DFT results

- LiCuBr2, sheet, +1% uniaxial strain in its plane, at right angles to a shortest lattice vector, other dimensions held: PBE energy difference ΔE with respect to the unstrained lattice 0.171 meV per atom, 2D uniaxial stress σ (positive in tension) 0.155 N/m
- As1 Na3 Se4 (P-421c, tetragonal): PBEsol computed smallest direct gap 0.376 eV
- B2NP (P-6m2), at 3 GPa: BLYP+D3(BJ) hole conductivity effective mass (directional harmonic mean) 0.118 mₑ
- Al2 As1 P1 (P-4m2, tetragonal), -1.5% strain applied along the [001] axis: LDA computed E_g 1.08 eV
- B2 CaPd: r2SCAN atomic volume 21.7 Å^3/atom
- Nb1 O6 Sr2 Ti1 (P4/mmm, tetragonal), lattice parameters set to Sr2ZrNbO6 values: LDA N(E) within ~0.2 eV of E_F 0.217 states/eV per atom
- O8 Ti3 Zr1 (Pm, monoclinic), +1% strain applied along the [100] axis: PBEsol longest Zr–neighbour distance in the first coordination sphere 2.136 Å, average transverse strain -0.284 %
- Hg3 Mg2 Te5 (Imm2, orthorhombic): PBEsol computed smallest direct gap 0.334 eV